First-principles data

Within r²SCAN ΔSCF on r²SCAN+rVV10 geometries, a C atom (in C4H12HfN2; bonded to 3 H and N; one of 4 alike) of the adsorbed product of the step O-H* + O-Hf(NMe2)3* → (O)2Hf(NMe2)2* + HNMe2 (earlier: Hf(NMe2)4 binds at O-H and loses NMe2 as HNMe2) on (0001) face of hexagonal-phase La2O3 after hydroxylation, with OH at an areal density of 10.0 nm⁻² (surface concentration Γ = 0.83 nm⁻²) (remark: not checked against measurements; one of several forms of this termination; the surface is metastable, as it has a lower form; the product may have lower forms) is found to have an initial-state term of the C 1s BE shift, ref. C bonded to 3 H and N in gaseous Hf(NMe2)4 (average of 8 such atoms) of -0.86 eV.

Within PBEsol ΔSCF on HSE06 geometries, a C atom (bonded to 4 Si at 1.78 to 1.87 Å; 2.7 Å from the defect's centre; 1.6 Å into the 4H-SiC from the interface at the Si face (0001) of 4H-SiC) at interstitial H (charge -1; 0.6 Å into the amorphous SiO2 from the interface at the Si face (0001) of 4H-SiC) in a stack of SiO2 on the polar planes of SiC (4H polytype) (remark: atoms' shifts narrowly missed their lab check; one small model of the interface; atoms move off their sites) is found to have a C 1s initial-state shift with respect to the average binding energy in the interior of the 4H-SiC without the defect of -1.35 eV and a C 1s final-state shift with respect to the mean line in the interior of pristine 4H-SiC of 0.16 eV.

A C atom (in CH3In; bonded to 3 H and In) of reacted InMe3 (split into CH3In (on Pt) and 2 × CH3 (on Pt)) on Pt(111) (clean surface) (surface concentration Γ = 0.94 nm⁻²) was studied in r²SCAN ΔSCF on r²SCAN+rVV10 geometries (remark: not checked against measurements; other products may be lower), where its initial-state part of the C 1s shift (relative to C bonded to 3 H and In in gaseous InMe3, after adding the adsorbate-free surface's work function) equals 2.12 eV.

A C atom (in C10H10La; bonded to H, 2 C and La; one of 10 alike) of reacted LaCp3 (split into C10H10La (on Cu) and C5H5 (on Cu)) on bare Cu(111) (coverage 1.14 per nm²) was studied in r²SCAN ΔSCF on r²SCAN+rVV10 geometries (remark: not checked against measurements; other products may be lower), where its initial-state part of the C 1s shift (relative to C bonded to H, 2 C and La in gaseous LaCp3, after adding the adsorbate-free surface's work function) equals 1.37 eV.

Within r²SCAN ΔSCF on r²SCAN+rVV10 geometries, a C atom (bonded to H and 2 C) of intact adsorbed acetylacetone (enol) on bare zinc-blende ZnS(110) (coverage 0.82 per nm²) (remark: not checked against measurements) is found to have an initial-state part of the C 1s shift (relative to C bonded to H and 2 C in gaseous Hacac) of 1.74 eV.

A C atom (in C3MnO3; bonded to O and Mn; one of 3 alike) of the adsorbed product of the step O-H* + Mn(MeCp)(CO)3 → O-Mn(CO)3* + MeCpH on α-cristobalite SiO2(101) with 4.9 Q³ silanols/nm² (surface concentration Γ = 0.61 nm⁻²) was studied in r²SCAN ΔSCF on r²SCAN+rVV10 geometries (remark: not checked against measurements; the product may have lower forms), where its initial-state part of the C 1s shift (relative to C bonded to O and Mn in gaseous Mn(MeCp)(CO)3) equals 0.68 eV.